compound; symmetry; theory; E_f [eV atom⁻¹]
InSbO2F4; P21/c; r2SCAN+rVV10; -2.28